Computed values

BaIrSbO6 (space group P312), (0001) surface, terminated by a half layer of Ba, with 3 O beneath, from the bulk band edges | HSE06 | electron affinity 2.14 eV
MgSO4 (magnesium sulfate) (space group Cmcm), (1 1 1) surface, terminated by a half layer of Mg, with O, 2 O, S and MgO beneath, from the bulk band edges | HSE06 | electron affinity 1.51 eV
chalcopyrite zinc tin nitride, (1 0 1) surface, terminated by a half layer of N, with Zn, N and Sn beneath | r2SCAN | outer atoms move out from slab middle (N) -0.06 Å
AgInGeTe4 (space group I-4), Mg on In's site | HSE06 | transition level above valence band (0/-1) 0.03 eV | transition level below conduction band (0/-1) 1.32 eV